Calculated properties

HSEsol gives tetragonal Mg2YPd5 [I4/mmm] a density of states within about 0.4 eV of the Fermi level of 0.261 states/eV per atom. r2SCAN gives trigonal Ba2SrCd6N6 [P-31m] a volume of 18 Å³/atom. r2SCAN gives hexagonal Y2CS [P6_3/mmc] an electron effective mass of 0.25 m_e. HSE06 predicts that the (100) surface plane of orthorhombic SrLa7 [Immm] (9.2 Å thick) (remark: doubtful: it includes the strain energy of another functional's geometry) has a surface energy of 0.7 J/m2.